Computed values

- gas-phase dissociative ionization e⁻ + Se(NHMe)2 → Se(NHMe) + NHMe⁺ (rearranged) + 2 e⁻: PBE0-D3(BJ)//ωB97X-D3(BJ) (remark: not checked against measurements) thermochemical threshold energy at 0 K 8.11 eV
- the gas-phase dissociative electron attachment e⁻ + InMe3 → InMe2⁻ + CH3: CCSD(T)//ωB97X-D3(BJ) (remark: not checked against measurements) thermochemical threshold energy at 0 K 1.39 eV
- gas-phase dissociative ionization e⁻ + SiMe2(OMe)2 → SiMe2(OMe) + OCH3⁺ (rearranged) + 2 e⁻: CCSD(T)//ωB97X-D3(BJ) (remark: not checked against measurements) thermochemical threshold energy at 0 K 12.42 eV
- gas-phase dissociative electron attachment e⁻ + HfI(NMe2) → HfI⁻ + NMe2: PBE0-D3(BJ)//ωB97X-D3(BJ) (remark: not checked against measurements) thermochemical threshold energy at 0 K 3.21 eV
- gas-phase dissociative electron attachment e⁻ + GeMe3(NCO) → GeMe3 + NCO⁻: ωB97M-V//ωB97X-D3(BJ) (remark: not checked against measurements) thermochemical threshold energy at 0 K 1.04 eV
- gas-phase dissociative electron attachment e⁻ + MgMe → Mg + CH3⁻: ωB97M-V//ωB97X-D3(BJ) (remark: not checked against measurements) thermochemical threshold energy at 0 K 0.87 eV
- the gas-phase dissociative electron attachment e⁻ + Hf(OMe)4(PH3) → Hf(OMe)3(PH3) + OCH3⁻: B2GP-PLYP-D3(BJ)//ωB97X-D3(BJ) (remark: not checked against measurements) thermochemical threshold energy at 0 K 3.60 eV
- gas-phase dissociative ionization e⁻ + FeCpEt(CO) → FeCpEt⁺ + CO + 2 e⁻: B2GP-PLYP-D3(BJ)//ωB97X-D3(BJ) (remark: not checked against measurements; a ground state's spin is unsure; spin-contaminated; a structure keeps a stray imaginary mode) thermochemical threshold energy at 0 K 8.98 eV
- dissociative attachment of a free electron to CH2ClBr (gas phase, products CHClBr⁻ and H): CCSD(T)//ωB97X-D3(BJ) (remark: not checked against measurements) thermochemical threshold energy at 0 K 2.53 eV
- gas-phase dissociative ionization e⁻ + nOctSH → CH2CH2CH2CH2CH2CH2SH + C2H5⁺ + 2 e⁻, parent molecule: 1-octanethiol: CCSD(T)//ωB97X-D3(BJ) (remark: not checked against measurements) thermochemical threshold energy at 0 K 11.84 eV
- electron-induced breakup of a free Si(O)HBr molecule into structurally rearranged Si(O)H⁺, a neutral bromine atom and 2 outgoing electrons: CCSD(T)//ωB97X-D3(BJ) (remark: not checked against measurements) thermochemical threshold energy at 0 K 9.99 eV
- the gas-phase dissociative electron attachment e⁻ + GaCl2(StBu) → GaCl2 + StBu⁻: ωB97M-V//ωB97X-D3(BJ) (remark: not checked against measurements) thermochemical threshold energy at 0 K 1.29 eV
- gas-phase ion-pair formation e⁻ + B(OEt) → B⁻ + OEt⁺ (rearranged) + e⁻: r2SCAN-D4//ωB97X-D3(BJ) (remark: not checked against measurements) thermochemical threshold energy at 0 K 11.89 eV
- InF⁺ + NH2⁻ channel in the electron-impact ion-pair dissociation of gas-phase InF(NH2): B2GP-PLYP-D3(BJ)//ωB97X-D3(BJ) (remark: not checked against measurements) thermochemical threshold energy at 0 K 10.16 eV
- the gas-phase dissociative electron attachment e⁻ + SiHMe3 → SiMe3⁻ + H: B2GP-PLYP-D3(BJ)//ωB97X-D3(BJ) (remark: not checked against measurements) thermochemical threshold energy at 0 K 3.14 eV
- gas-phase ion-pair formation e⁻ + Zr(OtBu) → Zr⁺ + OtBu⁻ + e⁻: r2SCAN-D4//ωB97X-D3(BJ) (remark: not checked against measurements; an atom's spin-orbit lowering may be too small) thermochemical threshold energy at 0 K 9.50 eV
- dissociative attachment (e + SeS → Se⁻ + S, gas phase): CCSD(T)//ωB97X-D3(BJ) (remark: not checked against measurements) thermochemical threshold energy at 0 K 1.72 eV
- the gas-phase dissociative electron attachment e⁻ + WEtF5 → WF5 + C2H5⁻: ωB97M-V//ωB97X-D3(BJ) (remark: not checked against measurements) thermochemical threshold energy at 0 K 2.09 eV
- gas-phase dissociative electron attachment e⁻ + NiF(dmap) → NiF + dmap⁻, dmap: 1-dimethylamino-2-propoxo: B2GP-PLYP-D3(BJ)//ωB97X-D3(BJ) (remark: not checked against measurements) thermochemical threshold energy at 0 K 2.50 eV
- the gas-phase dissociative ionization e⁻ + PtBr(CO)2 → PtBr(CO) + CO⁺ + 2 e⁻: ωB97M-V//ωB97X-D3(BJ) (remark: not checked against measurements) thermochemical threshold energy at 0 K 15.06 eV
- dissociative electron ionisation of an isolated ZrOI2 molecule giving neutral ZrI2, O⁺ and 2 outgoing electrons: B2GP-PLYP-D3(BJ)//ωB97X-D3(BJ) (remark: not checked against measurements) thermochemical threshold energy at 0 K 21.40 eV
- the gas-phase ion-pair formation e⁻ + HfOBr → HfO⁺ + Br⁻ + e⁻: CCSD(T)//ωB97X-D3(BJ) (remark: not checked against measurements) thermochemical threshold energy at 0 K 8.05 eV
- dissociative electron ionisation of an isolated AsO2I molecule giving neutral AsO2, I⁺ and 2 outgoing electrons: CCSD(T)//ωB97X-D3(BJ) (remark: not checked against measurements) thermochemical threshold energy at 0 K 11.82 eV
- GaO + I⁻ channel of DEA to gaseous GaOI: B2GP-PLYP-D3(BJ)//ωB97X-D3(BJ) (remark: not checked against measurements) thermochemical threshold energy at 0 K -0.08 eV